DFT results

DFT (r2SCAN) gives monoclinic SrW2O6(11-1) [C2/m, No. 12] an ionization energy of 5.04 eV.
DFT (r2SCAN) gives orthorhombic Ca2Ga2O5 [Ima2, No. 46] an electronic permittivity of 3.62, a lowest optical vibration of 114 cm⁻¹, a highest vibration at Γ, with the longitudinal shift of 757 cm⁻¹ and a polar coupling factor 1/ε∞ − 1/ε0 of 0.202.